Calculated properties

Li3Sn2Bi2 [C2/m]
functional: PBEsol
density of states within about 0.2 eV of the Fermi level: 0.392 states/eV per atom

Ni2CoPd [P4/mmm]
functional: PW91
density of states within about 0.2 eV of the Fermi level: 1.155 states/eV per atom
mean Fermi velocity: 2.966 10⁵ m/s
spin polarisation near the Fermi level: -69.30 %
largest spin moment on one atom: 1.845 μB

Hf2Se3Te3Zr [Cm], +1% uniaxial strain along [010]
functional: vdW-DF2
density of states within about 0.2 eV of the Fermi level: 0.164 states/eV per atom

Rh
functional: PBE
density of states within about 0.2 eV of the Fermi level: 1.376 states/eV per atom
mean Fermi velocity: 5.876 10⁵ m/s

C3HfTa2 [P-3m1]
functional: LDA
density of states within about 0.2 eV of the Fermi level: 0.274 states/eV per atom

Nb3Si4Zr [Pmm2]
functional: RPBE
density of states within about 0.2 eV of the Fermi level: 0.490 states/eV per atom

AlRe3 [R-3m]
functional: BLYP
density of states within about 0.2 eV of the Fermi level: 0.754 states/eV per atom
mean Fermi velocity: 4.649 10⁵ m/s

Br2MoP2W [P-6m2], at 1 GPa
functional: LDA
density of states within about 0.2 eV of the Fermi level: 0.936 states/eV per atom

S3TaTeW [P3m1]
functional: rev-vdW-DF2
density of states within about 0.2 eV of the Fermi level: 0.436 states/eV per atom

As5Nb3Ta2 [C2/m]
functional: WC
density of states within about 0.2 eV of the Fermi level: 0.598 states/eV per atom

Sn2TiTaO6 [Pmm2], +2% biaxial strain in the (001) plane, other dimensions held
functional: PBEsol
density of states within about 0.2 eV of the Fermi level: 0.367 states/eV per atom
energy relative to the unstrained cell: 10.93 meV/atom
mean in-plane stress, positive in tension: 6.913 GPa

N5Nb3Ti2 [R-3m]
functional: r²SCAN
density of states within about 0.2 eV of the Fermi level: 0.434 states/eV per atom

Se2Te2TiZr [P2/m], -0.8% biaxial strain in the (001) plane
functional: LAK
density of states within about 0.2 eV of the Fermi level: 0.230 states/eV per atom

SSeSn4Te2, 2D sheet, on the lattice of Ge4SSeTe2
functional: rev-vdW-DF2
density of states within about 0.2 eV of the Fermi level: 0.143 states/eV per atom

Ti [Im-3m]
functional: LDA
density of states within about 0.2 eV of the Fermi level: 2.007 states/eV per atom
mean Fermi velocity: 3.256 10⁵ m/s
elastic constant C11: 112.0 GPa
elastic constant C12: 126.6 GPa
elastic constant C44: 34.83 GPa

NbPt2Se6 [P-3m1], +3.6% shear strain between [1-100] and [0001]
functional: GFN1-xTB (tight binding)
density of states within about 0.2 eV of the Fermi level: 1.006 states/eV per atom
energy relative to the unstrained cell: -15.26 meV/atom
shear stress: -0.134 GPa

ZrTaC2 [P4/mmm], +1.6% biaxial strain in the (001) plane, other dimensions held
functional: PBEsol
density of states within about 0.2 eV of the Fermi level: 0.291 states/eV per atom
mean Fermi velocity: 7.423 10⁵ m/s
energy relative to the unstrained cell: 12.78 meV/atom
mean in-plane stress, positive in tension: 10.74 GPa

B2CoFe [P21/m]
functional: PBE
density of states within about 0.2 eV of the Fermi level: 0.649 states/eV per atom
spin polarisation near the Fermi level: -67.03 %
largest spin moment on one atom: 1.097 μB

Ga2V [P6222]
functional: revTPSS
density of states within about 0.2 eV of the Fermi level: 0.842 states/eV per atom

VReS3Te [P3m1]
functional: vdW-DF-cx
density of states within about 0.2 eV of the Fermi level: 0.730 states/eV per atom
spin polarisation near the Fermi level: -24.59 %
largest spin moment on one atom: 0.596 μB

Ge2Si2TiW [P4mm]
functional: PBEsol
density of states within about 0.2 eV of the Fermi level: 0.336 states/eV per atom

Pt3Pd3GeSi2 [Amm2], +1.2% biaxial strain in the (001) plane
functional: PBEsol
density of states within about 0.2 eV of the Fermi level: 0.199 states/eV per atom
energy relative to the unstrained cell: 1.381 meV/atom
mean in-plane stress, positive in tension: 1.445 GPa

PtPdNi2 [R3m], on the lattice of FePdNi2
functional: PBEsol
density of states within about 0.2 eV of the Fermi level: 1.467 states/eV per atom
mean Fermi velocity: 2.937 10⁵ m/s
spin polarisation near the Fermi level: -57.37 %
largest spin moment on one atom: 0.731 μB

In2Te3, 2D sheet, -1% biaxial strain in its plane
functional: PBE+D2
density of states within about 0.2 eV of the Fermi level: 0.388 states/eV per atom